Simulation summary

## 4H-SiC, arsenic in an interstitial position, 4H, neutral, total moment 1 μ_B
PBEsol (partly with r2SCAN force constants) + T-matrix results
remark: not checked against measurements; leaves out scattering by the defect's spin or reorientation; from a small supercell, whose images affect the defect strongly; rough, as a distortion around the defect is nearly unstable
f_res,min from the phonon scattering phase shifts, sharp or broad resonance: 4.2 THz